Calculated properties

crystal & symmetry & theory & volume [Å³/atom] \\
\hline
Fe2Rh6Pd & C2/m & DFT (r2SCAN) & 14 \\